DFT results

gaseous SiF3(acac), name: (acetylacetonato)trifluorosilane
functional: ωB97M-V without VV10//ωB97X-D3(BJ)
dipole moment μ: 7.75 D

the gas-phase ion-pair formation e⁻ + n-C5H12 → CH3CH2CH2CH2CH2⁺ (rearranged) + H⁻ + e⁻, parent molecule: pentane
functional: CCSD(T)//ωB97X-D3(BJ)
remark: not checked against measurements
thermochemical reaction threshold ΔE(0 K): 10.55 eV

2H-WS2 (P63/mmc) with P on 6.25% of the S sites (2.3×10²¹ cm⁻³), bulk layered crystal, periodic array of neutral dopants, at the undoped r2SCAN+rVV10 lattice, no spin-orbit coupling
functional: r2SCAN on r2SCAN+rVV10 geometries
remark: not checked against measurements
distance of E_F below the VB edge (undoped host, equal number of holes, jellium countercharge): 0.725 eV

the product complex of the gas-phase ligand exchange SiH2Cl2 + Al(N(CH3)2)3 → SiH2ClN(CH3)2 + Al(N(CH3)2)2Cl, singlet
functional: ωB97X-D3(BJ)
Si–Cl separation for the bond that undergoes scission in the reaction: 4.48 Å
Mayer bond order of the Si–Cl bond broken in the reaction: 0.00
Al–N separation for the bond that undergoes scission in the reaction: 1.97 Å
Mayer bond order of the Al–N bond broken in the reaction: 0.63
Si–N distance (bond formed in the reaction): 1.85 Å
Mayer bond order of the Si–N bond formed in the reaction: 0.79

Si3 Ti5 (#193), antisite Si on the Ti sublattice, Wyckoff multiplicity 4, site symmetry 3.2
functional: r2SCAN + dilute-defect thermodynamics
remark: not checked against measurements; uses lower magnetic states in which it wasn't relaxed
effective formation energy at 300 °C in the stoichiometric crystal: 3.57 eV
apparent activation energy of defect formation at 300 °C for a 0.2 at.% Si excess: 1.00 eV
apparent activation energy of defect formation at 300 °C for a 0.2 at.% Ti excess: 5.17 eV

amorphous ternary oxide containing gallium and zinc in a mole ratio of 2 to 1, O atom (neighbours Ga at 1.85 Å (which has 4 O), Zn at 1.94 Å (4 O), Zn at 2.09 Å (4 O), Zn at 2.14 Å (2 O); 2.93 Å from the defect) at an O vacancy (charge 0; the missing O was bonded to 1 Ga and 2 Zn; nearest metals Zn at 1.3 Å, Ga at 1.8 Å, Zn at 2.8 Å, Ga at 3.0 Å and Zn at 3.1 Å)
functional: HSE06 ΔSCF on r2SCAN geometries
remark: not checked against measurements; a learned potential made the glass; includes a lasting rearrangement of the glass
O 1s binding energy relative to the average for oxygen in the defect-free film: 0.00 eV

amorphous In-Ga-Zn oxide (In:Ga:Zn = 1:1:2), O atom (neighbours Ga at 1.93 Å (which has 3 O), Zn at 2.03 Å (4 O), In at 2.19 Å (5 O), In at 2.33 Å (7 O); 2.81 Å from the defect) at an O vacancy (charge +1; the missing O was bonded to 1 In, 1 Ga and 1 Zn; nearest metals Ga at 1.6 Å, In at 2.0 Å, Zn at 2.4 Å, Zn at 3.2 Å and Zn at 3.3 Å)
functional: HSE06 on r2SCAN geometries
remark: not checked against measurements; a learned potential made the glass; this form is never the stable one in HSE06
isotropic component of the ¹⁷O hyperfine tensor: -49.9 MHz
¹⁷O hyperfine principal value (smallest in magnitude): -39.6 MHz
intermediate-magnitude principal component of the oxygen-17 hyperfine interaction: -40.0 MHz
largest-magnitude principal value of the ¹⁷O hyperfine tensor: -70.0 MHz

ferroelectric orthorhombic HfO2, Ti dopant on a Hf site, net magnetization 2 μB (q = +2), 1 μB (q = +1)
functional: DD-r2SCAN
remark: the same atoms are lower as another defect; from an extrapolated curve; such barriers missed their lab check, and real ones can be far lower
classical hole trapping barrier from configuration-coordinate potential energy curves, defect charge +1 before capture: 0.04 eV
activation barrier for capture of a hole at charge +1, Marcus model: 0.04 eV

SiMe2Cl2 adsorbed on β-Si3N4(0001) with 6.0 NH2 and 6.0 NH per nm², molecular adsorption, coverage 0.67 nm⁻²
functional: HSE06-D3//r2SCAN+rVV10
remark: not checked against measurements
E_ad (negative values indicate attraction to the surface): -0.53 eV

surface vacancy on fcc Cu(311), non-reconstructed surface
functional: RPBE + transition-state theory with r2SCAN vibrations
remark: the same calculation in r2SCAN missed its lab check on pure metals' adatoms
log10[D_d (cm²/s)] across [0-11] at T = 300 °C: -7.4
log10 of the surface diffusivity δD_s perpendicular to [0-11] in cm³/s at 100 °C: -22.2
log10 of the surface diffusivity δD_s perpendicular to [0-11] in cm³/s at 300 °C: -17.4
log10 of the surface diffusivity δD_s perpendicular to [0-11] in cm³/s at 400 °C: -16.0

Cl⁻ + ScCl2(CO)⁺ ion-pair channel of gas-phase ScCl3(CO) under electron impact
functional: CCSD(T)//ωB97X-D3(BJ)
remark: not checked against measurements
thermochemical reaction threshold ΔE(0 K): 8.47 eV

Cl-passivated Si0.75Ge0.25(001)-(2×1) strained to the Si lattice constant (−1.0%), reaction SiH4(g) + Cl* → H* + SiH3Cl(g) (exchange with a surface group; the two bonds swap partners) at a surface Si atom, 2.36 nm² supercell
functional: r2SCAN+rVV10
remark: not checked against measurements; includes a rearrangement after desorption; one random arrangement of the alloy
E_a,overall incl. desorption (largest energy increase from any state to a later one): 1.53 eV